DFT results

| formula | space group | method | result |
|---|---|---|---|
| monoclinic V-Co-Pt compound V2CoPt8 | C2/m | r2SCAN | ρ × λ (worst axis) 19.0 ×10⁻¹⁶ Ω m²; transport spin polarisation 0.0 % |
| Ni9GaSb2 | P4/mmm | r2SCAN | ρ × λ (worst axis) 37.8 ×10⁻¹⁶ Ω m² |